DFT results

Within r2SCAN+rVV10, KHgIBr2 [P21/m] is found to have an electron effective mass of 0.49 m_e.

Within r2SCAN+rVV10, Tl3AcU2Te6 [C2/m] is found to have an electron effective mass of 0.50 m_e.

Within DFT-r2SCAN, Np1 O6 Rb1 Sb1 [Imma] is found to have an electron effective mass of 1.00 m_e.

Al1 Ga1 Mn1 Se4 [I4̄] was studied in r2SCAN+rVV10, where its electron effective mass equals 1.40 m_e.

Within r2SCAN+rVV10, Ho1 K2 Nd1 Te4 [P2/m] is found to have an electron effective mass of 0.51 m_e.

Ag1 C1 O3 [C2/c] was studied in DFT-r2SCAN, where its electron effective mass equals 8.40 m_e.

Br6 Ca1 In1 Rb1 [P3̄1c] was studied in r2SCAN+rVV10, where its electron effective mass equals 0.96 m_e.

Within r2SCAN+rVV10, Bi1 Pb2 Rb2 Sb1 [P3m1] is found to have an electron effective mass of 0.37 m_e.